Simulation summary

compound & case & method & total spin moment per cell [μ_B] & highest spin magnetic moment among all atomic sites [μ_B] \\
\hline
ilmenite-type lithium metaarsenate & phosphorus substituting for oxygen, 1 in every 24 substituted & LDA & 1 & 0.721 \\